Simulation summary

crystal	symmetry	theory	result
cubic AlCuHfPd	F-43m	r2SCAN meta-GGA	average Bader volume per Hf atom 13.3 Å³; average Bader volume per Pd atom 22.4 Å³; average Bader volume per Cu atom 16.1 Å³; average Bader volume per Al atom 10.3 Å³
tetragonal HfPtRh<sub>2</sub>	P4/mmm	r2SCAN meta-GGA	average Bader volume per Hf atom 11.5 Å³; average Bader volume per Rh atom 15.8 Å³; average Bader volume per Pt atom 18.2 Å³
orthorhombic La<sub>4</sub>RhSn<sub>8</sub>	Pmm2	r2SCAN meta-GGA	average Bader volume per La atom 24.3 Å³; average Bader volume per Rh atom 22.8 Å³; average Bader volume per Sn atom 31.4 Å³
triclinic CaLa<sub>6</sub>Rh<sub>4</sub>	P1	r2SCAN meta-GGA	average Bader volume per Ca atom 16.3 Å³; average Bader volume per La atom 28.2 Å³; average Bader volume per Rh atom 31.5 Å³
Sc3HfIn	P21/m	r2SCAN meta-GGA	average Bader volume per Sc atom 15.3 Å³; average Bader volume per Hf atom 32.1 Å³; average Bader volume per In atom 36.9 Å³
tetragonal AsCuOY	P4/nmm	r2SCAN meta-GGA	average Bader volume per Y atom 13.6 Å³; average Bader volume per Cu atom 13.3 Å³; average Bader volume per As atom 25.3 Å³; average Bader volume per O atom 12.8 Å³
orthorhombic Ba<sub>2</sub>O<sub>5</sub>ScY	Cmc2<sub>1</sub>	r2SCAN meta-GGA	average Bader volume per Ba atom 23.5 Å³; average Bader volume per Y atom 12.8 Å³; average Bader volume per Sc atom 9.3 Å³; average Bader volume per O atom 16.0 Å³
orthorhombic Ge<sub>4</sub>Ni<sub>4</sub>ScZr<sub>2</sub>	Immm	r2SCAN meta-GGA	average Bader volume per Sc atom 11.2 Å³; average Bader volume per Zr atom 13.6 Å³; average Bader volume per Ni atom 13.3 Å³; average Bader volume per Ge atom 18.4 Å³